First-principles data

r2SCAN+U gives monoclinic LiAlW2O8 in Cm a high-frequency dielectric constant ε_∞ of 4.02, a lowest optical phonon frequency ω_opt(Γ) of -26 cm⁻¹ and a highest phonon frequency at Γ with the non-analytical term correction of 1052 cm⁻¹. r2SCANh predicts that tetragonal LiAlTiO4 in P4322 has a high-frequency dielectric constant ε_∞ of 3.71, a lowest optical phonon frequency ω_opt(Γ) of 105 cm⁻¹ and a highest phonon frequency at Γ with the non-analytical term correction of 812 cm⁻¹. HSEsol gives triclinic Nd2Zr3O9 in P-1 a high-frequency dielectric constant ε_∞ of 4.41, a lowest optical phonon frequency ω_opt(Γ) of 79 cm⁻¹, a highest phonon frequency at Γ with the non-analytical term correction of 799 cm⁻¹ and an average frequency ω_avg of the polar lattice vibrations of 153 cm⁻¹. r²SCAN gives Föppl-structure Li2O2 a high-frequency dielectric constant ε_∞ of 2.89, a frequency of the lowest-lying optical mode of 136 cm⁻¹, a highest phonon frequency at Γ with the non-analytical term correction of 824 cm⁻¹ and a 1/ε_∞ − 1/ε_0 of 0.230. r²SCAN gives monoclinic Na2BiSbSe4 in P21/m a high-frequency dielectric constant ε_∞ of 9.59, a lowest optical phonon frequency ω_opt(Γ) of 37 cm⁻¹, a highest phonon frequency at Γ with the non-analytical term correction of 205 cm⁻¹ and an average frequency ω_avg of the polar lattice vibrations of 51 cm⁻¹. r²SCAN predicts that monoclinic Rb3KBa4Ti4Nb4O24 in Cm has a high-frequency dielectric constant ε_∞ of 4.99, a lowest optical phonon frequency ω_opt(Γ) of 100 cm⁻¹, a highest phonon frequency at Γ with the non-analytical term correction of 830 cm⁻¹ and an average frequency ω_avg of the polar lattice vibrations of 247 cm⁻¹. r²SCAN predicts that tetragonal La2Ti2O5S2 in I4/mmm has a high-frequency dielectric constant ε_∞ of 6.23, a lowest optical phonon frequency ω_opt(Γ) of -90 cm⁻¹ and a highest phonon frequency at Γ with the non-analytical term correction of 1025 cm⁻¹. PBE0 predicts that tetragonal LuZn3Hf3F21 in P4212 has a high-frequency dielectric constant ε_∞ of 1.98, a lowest optical phonon frequency ω_opt(Γ) of 13 cm⁻¹ and a highest phonon frequency at Γ with the non-analytical term correction of 663 cm⁻¹. Experimentally, Gd2O3 (Ia-3) has an electronic permittivity of 4.41 (square of refractive index). HSE06, on the structure from r2SCAN predicts that monoclinic Gd2O3 in C2/m has a high-frequency dielectric constant ε_∞ of 4.09. r²SCAN predicts that monoclinic NaCuMgSiS4 in Pc has a high-frequency dielectric constant ε_∞ of 4.70, a lowest optical phonon frequency ω_opt(Γ) of 63 cm⁻¹ and a highest phonon frequency at Γ with the non-analytical term correction of 555 cm⁻¹. r2SCANh gives monoclinic Na3AgAu2Se3 in C2/m a high-frequency dielectric constant ε_∞ of 4.69, a lowest optical phonon frequency ω_opt(Γ) of 10 cm⁻¹ and a highest phonon frequency at Γ with the non-analytical term correction of 257 cm⁻¹. HSE06, on the structure from r2SCAN+U predicts that wolframite-type FeVO4 in P2/c has a high-frequency dielectric constant ε_∞ of 7.09. PBEsol+U gives beta-CrPO4 a high-frequency dielectric constant ε_∞ of 4.11, a frequency of the lowest-lying optical mode of 191 cm⁻¹, a highest phonon frequency at Γ with the non-analytical term correction of 1176 cm⁻¹ and a 1/ε_∞ − 1/ε_0 of 0.121. PBE0 predicts that orthorhombic Lu4HfO8 in Cmc21 has a high-frequency dielectric constant ε_∞ of 3.34, a lowest optical phonon frequency ω_opt(Γ) of 38 cm⁻¹ and a highest phonon frequency at Γ with the non-analytical term correction of 729 cm⁻¹. HSE06, on the structure from r2SCAN+U gives tetragonal CaCuO2 in P4/mmm a high-frequency dielectric constant ε_∞ of 4.94. HSE06, on the structure from r2SCAN+U gives orthorhombic CoSnTa2O8 in Immm a high-frequency dielectric constant ε_∞ of 4.47. r²SCAN predicts that Na2TiF6 in R3 has a high-frequency dielectric constant ε_∞ of 2.00, a lowest optical phonon frequency ω_opt(Γ) of 92 cm⁻¹, a highest phonon frequency at Γ with the non-analytical term correction of 682 cm⁻¹ and an average frequency ω_avg of the polar lattice vibrations of 193 cm⁻¹. r²SCAN gives orthorhombic LiAl2TaN4 in Pmn21 a high-frequency dielectric constant ε_∞ of 4.89, a lowest optical phonon frequency ω_opt(Γ) of 136 cm⁻¹, a highest phonon frequency at Γ with the non-analytical term correction of 926 cm⁻¹ and an average frequency ω_avg of the polar lattice vibrations of 547 cm⁻¹. HSE predicts that triclinic Rb2Hf3O6(O2) in P-1 has a high-frequency dielectric constant ε_∞ of 3.03, a lowest optical phonon frequency ω_opt(Γ) of 47 cm⁻¹ and a highest phonon frequency at Γ with the non-analytical term correction of 964 cm⁻¹. r²SCAN gives monoclinic TaOBr3 in C2/m a high-frequency dielectric constant ε_∞ of 4.11, a lowest optical phonon frequency ω_opt(Γ) of 26 cm⁻¹, a highest phonon frequency at Γ with the non-analytical term correction of 761 cm⁻¹ and an average frequency ω_avg of the polar lattice vibrations of 56 cm⁻¹. HSE predicts that orthorhombic CuBSe2 in Pna21 has a high-frequency dielectric constant ε_∞ of 7.58, a lowest optical phonon frequency ω_opt(Γ) of 71 cm⁻¹ and a highest phonon frequency at Γ with the non-analytical term correction of 659 cm⁻¹. HSE gives hexagonal LaNb3O6 in P63/mcm a high-frequency dielectric constant ε_∞ of 7.92, a lowest optical phonon frequency ω_opt(Γ) of 64 cm⁻¹ and a highest phonon frequency at Γ with the non-analytical term correction of 724 cm⁻¹. HSEsol gives monoclinic AgMgGaSe3 in Cm a high-frequency dielectric constant ε_∞ of 6.00, a lowest optical phonon frequency ω_opt(Γ) of 38 cm⁻¹ and a highest phonon frequency at Γ with the non-analytical term correction of 333 cm⁻¹. r²SCAN predicts that Si2(CN2)N2 in Aea2 has a high-frequency dielectric constant ε_∞ of 3.34, a frequency of the lowest-lying optical mode of 99 cm⁻¹, a highest phonon frequency at Γ with the non-analytical term correction of 2478 cm⁻¹ and a 1/ε_∞ − 1/ε_0 of 0.140. HSE predicts that trigonal MgBe2Al2N4 in P-3m1 has a high-frequency dielectric constant ε_∞ of 4.47, a lowest optical phonon frequency ω_opt(Γ) of 149 cm⁻¹ and a highest phonon frequency at Γ with the non-analytical term correction of 1108 cm⁻¹. HSE06, on the structure from r2SCAN predicts that monoclinic Na2NiTiO4 in P2/m has a high-frequency dielectric constant ε_∞ of 3.92. r2SCANh gives AgHg3Ti3NbO12 in R3 a high-frequency dielectric constant ε_∞ of 6.42, a lowest optical phonon frequency ω_opt(Γ) of 32 cm⁻¹ and a highest phonon frequency at Γ with the non-analytical term correction of 811 cm⁻¹. r2SCANh predicts that rhombohedral Mg3ZnSi3As6Te in R3 has a high-frequency dielectric constant ε_∞ of 8.49, a lowest optical phonon frequency ω_opt(Γ) of 71 cm⁻¹ and a highest phonon frequency at Γ with the non-analytical term correction of 412 cm⁻¹. HSE predicts that cubic Pb2TiGeO6 in Fm-3m has a high-frequency dielectric constant ε_∞ of 6.09, a lowest optical phonon frequency ω_opt(Γ) of -42 cm⁻¹ and a highest phonon frequency at Γ with the non-analytical term correction of 803 cm⁻¹. r²SCAN predicts that orthorhombic WMoS8 in Amm2 has a high-frequency dielectric constant ε_∞ of 8.15. r2SCAN0 predicts that triclinic Ca9Hg11O20 in P-1 has a high-frequency dielectric constant ε_∞ of 2.94, a lowest optical phonon frequency ω_opt(Γ) of 3 cm⁻¹ and a highest phonon frequency at Γ with the non-analytical term correction of 758 cm⁻¹. r²SCAN gives rhombohedral GaVO4 in R3c a high-frequency dielectric constant ε_∞ of 3.39, a lowest optical phonon frequency ω_opt(Γ) of 35 cm⁻¹ and a highest phonon frequency at Γ with the non-analytical term correction of 1045 cm⁻¹.